DFT results

ZrMoN<sub>2</sub>(10-10) surface in P31m, film thickness 10.6 Å by PBEsol -> surface formation energy 3.25 J m-2
KRhSe<sub>2</sub>(11-20) surface in R3m, film thickness 3.8 Å by r2SCAN -> surface formation energy 0.55 J m-2
SrNiAl<sub>2</sub>(001) surface in Cmcm, film thickness 10.7 Å by PBEsol -> surface formation energy 1.31 J m-2
Hf2AsP in R3m, (11-20) surface, 9.1 Å film by r2SCAN -> surface formation energy 1.84 J m-2
V<sub>2</sub>Pt<sub>3</sub>(110) surface in I4/mmm, film thickness 7.6 Å by PBEsol -> surface formation energy 2.89 J m-2
Mg<sub>2</sub>NiAg(110) surface in Fm-3m, film thickness 11.1 Å by HSE06 (remark: doubtful: it includes the strain energy of another functional's geometry) -> surface formation energy 1.03 J m-2
BeCu2I4 in I-42m, (101) surface, 15.8 Å film by r2SCAN -> surface formation energy 0.12 J m-2
gadolinium monosilicide(010) surface in Pnma, film thickness 3.8 Å by r2SCAN -> surface formation energy 1.24 J m-2
AgAl(100) surface in C2/m, film thickness 8.2 Å by vdW-DF-C09 (remark: doubtful: it includes the strain energy of another functional's geometry) -> surface formation energy 1.42 J m-2
Sc2S3 in C2/c, (010) surface, 10.8 Å film by HSE06 -> surface formation energy 0.45 J m-2
Cu<sub>2</sub>HgSiSe<sub>2</sub>Te<sub>2</sub>(110) surface in Fmm2, film thickness 5.9 Å by PBEsol -> surface formation energy 0.36 J m-2
K<sub>2</sub>VBr<sub>6</sub>(001) surface in C2/m, film thickness 11.8 Å by PET-OMat-S (machine-learned potential) -> surface formation energy 0.04 J m-2
SmMnSi(100) surface in P4/nmm, film thickness 3.9 Å by PBEsol+SOC -> surface formation energy 1.48 J m-2
HfZr<sub>3</sub>CN<sub>3</sub>(110) surface in P4mm, film thickness 11.4 Å by rev-vdW-DF2 (remark: doubtful: it includes the strain energy of another functional's geometry) -> surface formation energy 1.83 J m-2
Zr<sub>8</sub>Cu(001) surface in I4/mmm, film thickness 8.4 Å by LDA (remark: doubtful: it includes the strain energy of another functional's geometry) -> surface formation energy 1.76 J m-2
Ti<sub>2</sub>InN MAX phase(11-20) surface, film thickness 6.1 Å by PET-OMat-S (machine-learned potential) -> surface formation energy 1.78 J m-2